* Cu$_2$ZnSiSeS$_3$ (#8): r2SCAN average volume per atom 18.6 Å³ per atom
* Nd$_2$Ti$_2$O$_5$Se$_2$ (#139): r2SCAN average volume per atom 16.6 Å³ per atom
* BaNi$_2$Ge$_2$ (#139): r2SCAN average volume per atom 20.3 Å³ per atom
* MoRu (#65): r2SCAN average volume per atom 14.6 Å³ per atom
* ordered Mg$_{0.5}$Zn$_{0.5}$O (#166): r2SCAN+rVV10 average volume per atom 9.4 Å³ per atom
* CaAg$_2$Se$_2$ (#164): r2SCANh average volume per atom 23.2 Å³ per atom
* Na$_2$ZnTe$_2$ (#72): r2SCAN average volume per atom 28.9 Å³ per atom
* V$_3$Ga$_2$C (#213): r2SCAN average volume per atom 12.0 Å³ per atom
* Y7Al24CrO48 (C2): r2SCAN average volume per atom 10.6 Å³ per atom
* Li$_2$HfMoO$_6$ (#7): r2SCAN average volume per atom 11.0 Å³ per atom
* CaGd$_2$Te$_4$ (#12): r2SCAN+rVV10 average volume per atom 35.0 Å³ per atom
* Y$_4$As$_3$ (#166): r2SCAN+rVV10 average volume per atom 26.5 Å³ per atom
* Hg7Cd24GeSe32 (P-43m), no spin: r2SCAN+rVV10 average volume per atom 28.6 Å³ per atom
* Pt$_6$Si$_5$ (#11): r2SCAN average volume per atom 15.3 Å³ per atom
* Cu$_2$Cd Laves phase (#194): r2SCAN average volume per atom 14.3 Å³ per atom
* AlSiSe (R-3m): r2SCAN average volume per atom 24.1 Å³ per atom